Calculated properties

Calculations on CH<sub>3</sub>CHCHC(CH<sub>3</sub>)O* dissociation to CH<sub>3</sub>CCHC(CH<sub>3</sub>)O* + H* on the CoSi(100) surface exposing both Co and Si with rev-vdW-DF2 yield a r(C···H) of the scissile bond in the transition structure of 1.66 Å, an imaginary frequency of the transition state (magnitude, rigid slab) of 664 cm-1, a net adsorbate charge at the transition state from Bader analysis of -0.79 e and a zero-point energy correction to the forward activation energy of -0.13 eV.

Calculations on an As atom (bonded to 4 Ga at 2.45 to 2.46 Å; 7.6 Å into the GaAs from the interface) in a stack of Al2O3 on Ga-terminated GaAs(001) with PBEsol ΔSCF on HSE06 geometries (remark: atoms' shifts narrowly missed their lab check; one small model of the interface) yield an As 3d binding energy shift relative to the average inside the GaAs layer of 0.00 eV, an initial-state shift ΔE<sub>B</sub> of the As 3d level relative to its mean in the interior of the GaAs of 0.00 eV and a final-state (relaxation) component of the As 3d chemical shift referenced to the mean peak position inside the GaAs of 0.00 eV.

Calculations on an In atom (bonded to 6 O; 3.37 Å from the defect) at an O vacancy holding two H (charge 0; as two H on metals; the missing O was bonded to 2 In and 2 Zn; nearest metals Zn at 2.0 Å, In at 2.1 Å, In at 2.2 Å, Zn at 2.5 Å and Zn at 3.4 Å) in amorphous 2:1:1 indium-gallium-zinc oxide with HSE06 on r2SCAN geometries (remark: such values missed their lab check, which had only other elements; a learned potential made the glass) yield a ¹¹⁵In quadrupole coupling C_Q (eQV_zz/h) of 204 MHz.

With transition-state theory with Eckart tunneling on ωB97M-V//ωB97X-D3(BJ), we obtain for Rh(CH<sub>2</sub>CHCH<sub>2</sub>)<sub>3</sub> + BCl<sub>3</sub> → Rh(CH<sub>2</sub>CHCH<sub>2</sub>)<sub>2</sub>Cl + BCl<sub>2</sub>CH<sub>2</sub>CHCH<sub>2</sub> (gas-phase ligand exchange) (remark: not checked against measurements; overstated, as the saddle lies below the reactants) a log10 k<sub>HPL</sub> at 100 °C (k in cm³/molecule/s) of -14.0, a log10 k<sub>HPL</sub> at 200 °C (k in cm³/molecule/s) of -14.4, a log10 k<sub>HPL</sub> at 300 °C (k in cm³/molecule/s) of -14.6 and a log10 k<sub>HPL</sub> at 400 °C (k in cm³/molecule/s) of -14.7.

Calculations on the reaction O(surface) + 1/2 S2(g) → S(surface) + 1/2 O2(g) on surface obtained from bare monoclinic ZrO<sub>2</sub>(-111) by removing 1.5 O per nm² and filling the vacated sites with S (1.33 nm² cell) with HSE06//r2SCAN+rVV10 (remark: not checked against measurements) yield a mean energy of reaction for building up this coverage from zero of 1.20 eV.

With transition-state theory on r2SCAN+rVV10, we obtain for the reaction HfCp2Me2 → Hf(C5H5)2Me* + Me* (HfCp2Me2 = bis(cyclopentadienyl)dimethylhafnium) at a full inhibitor layer of butanal (bound by butanal → C4H7O* + ½ H2; 4.0 per nm²) on pristine W(110) (1.48 nm² cell, gas at 10 Pa) (remark: not checked against measurements; a product has no bond to the surface, and might desorb; from a constrained structure, not a true saddle; other bonds change too; the inhibitors move aside, over an unknown barrier; the top may be a constrained point on the way into the layer; with estimated vibrations) a decadic logarithm of the reverse reaction rate constant, k in s⁻¹, at 250 °C of -5.4.

With LAK on r2SCAN geometries, we obtain for an O atom (bonded to 2 In and 3 Zn; 3.34 Å from the defect) at interstitial H (charge +1; as a hydroxyl; nearest metals Ga at 2.4 Å, Ga at 2.6 Å, Zn at 2.6 Å, Zn at 2.9 Å and Ga at 3.0 Å) in amorphous InGaZnO4 of low density (5.53 g/cm³) (remark: such values missed their lab check; a learned potential made the glass) a ¹⁷O C_Q of -1.29 MHz.

With RPBE//rev-vdW-DF2, we obtain for SiCl<sub>2</sub>N(CH<sub>3</sub>)<sub>2</sub>(ads) on IrSi(011) (b < a < c setting) with outermost Si layer (remark: the same calculation in rev-vdW-DF2 missed its lab check) a ΔE<sub>f</sub> (references: CH<sub>4</sub>(g), NH<sub>3</sub>(g), SiH<sub>4</sub>(g), HCl(g), H<sub>2</sub>(g)) of -0.56 eV.

Calculations on the etch step (*Si)3Si• + PF5(g) → (*Si)3SiF + PF4(g) (the dangling bond taking F from PF5) on Si(111):H (1 H per top Si) (1.15 nm² cell) with RPBE//r2SCAN+rVV10 (remark: r2SCAN+rVV10 missed its lab check on barriers; semilocal DFT tends to lower or remove radicals' barriers) yield an activation barrier relative to the adsorbed reactants of 0.71 eV, an energy of the transition state with respect to the infinitely separated reactants of 0.81 eV, a backward activation energy E<sub>a</sub>,b (adsorbed products as reference) of 1.21 eV and an overall reaction barrier, taken as the greatest climb from any state to a later one on the energy profile including desorption of 0.81 eV.

Calculations on wurtzite Al<sub>0.67</sub>Sc<sub>0.33</sub>N with Mg on 18.8% of the cation sites and compensating vacancies on 6.25% of the N sites (stress-free, one quasi-random Al23Sc16Mg9N45 cell) with r2SCAN+rVV10 yield an effective coordination number around N of 3.8 and a mean bond distance of N to its bonded neighbours of 1.969 Å.

With transition-state theory on optB88-vdW//r2SCAN+rVV10, we obtain for the reaction O-H* + Hf(MeCp)2Me(OMe) → O-Hf(MeCp)2Me* + MeOH (Hf(MeCp)2Me(OMe) = methoxo(methyl)bis(methylcyclopentadienyl)hafnium) at a full inhibitor layer of acetylacetone (enol) (bound by Hacac + OH* → C5H7O2* + H2O; 3.3 per nm²) on non-crystalline HfO<sub>2</sub> with 6.7 surface OH groups per square nanometer (1.19 nm² cell, gas at 10 Pa) (remark: not checked against measurements; a higher saddle may lie on the way; a lower path may exist; a spectator ligand has slipped on or left its metal; a surface atom is drawn up, over an unknown barrier; an unconfirmed saddle; one patch of a glass that a learned potential made; with estimated vibrations) a decadic logarithm of the rate coefficient in s⁻¹ for reaction out of the adsorbed state at 250 °C of -19.1.

Calculations on substitutional defect (O<sub>2</sub>)_N in an unsupported h-BN monolayer with HSE06 hybrid DFT (remark: not checked against measurements) yield a formation energy when neutral (from O2 gas and N2 gas) of -1.22 eV.